{"compound": "CdMgZnS3", "space_group": "Cc, monoclinic", "method": "PBEsol", "longitudinal sound velocity vl (polycrystalline) [km/s]": 5.016, "polycrystalline transverse sound velocity [km/s]": 2.423, "θD^el [K]": 289.2}